Computed values

Formula & System & Method & Remark & Result \\
\hline
thermal ALD of Ir on Ir(111) from Ir(MeCp)(cod), then CH3CH2I, then H2 & doses: 10 Pa for 2 s then 100 Pa for 10 s then 100 Pa for 10 s, with 5 s purges, cod: 1,5-cyclooctadiene & a mean-field microkinetic model on rev-vdW-DF2 (worse than guessing on published processes) & this model missed its lab check; the model has no sink for the precursor's carbon, so any that stays limits growth; no growth of Ir, with solid C favoured; that may be false, as this functional puts deposition too far uphill & net Ir growth per cycle (200 °C) 0.00 atoms/nm² \\
thermal ALD of IrSi on Si-terminated IrSi(011) (axes b < a < c) from Ir(Me-amd)(CO)2, then SiH4, then H2 & doses: 10 Pa for 2 s then 100 Pa for 10 s then 100 Pa for 10 s, with 5 s purges, Me-amd: N,N'-dimethylacetamidinate & a mean-field microkinetic model on r2SCAN+rVV10//rev-vdW-DF2 (worse than guessing on published processes) & this model missed its lab check; growth from the precursor alone may be false; the precursor already loosens a ligand as it lands; the model has no sink for the precursor's carbon, so any that stays limits growth; unlimited, CVD-like growth from an endless supply of gas, off the film's composition, with solid SiC favoured & net Ir growth per cycle (300 °C) 1.4 atoms/nm²; net Si growth per cycle (300 °C) 2.4 atoms/nm² \\